First-principles data

Compound & Symmetry & Theory & DOS within ~0.2 eV of EF [states/eV per atom] \\
\hline
orthorhombic Ni₅Zr & Cmmm & r²SCAN+rVV10 & 0.977 \\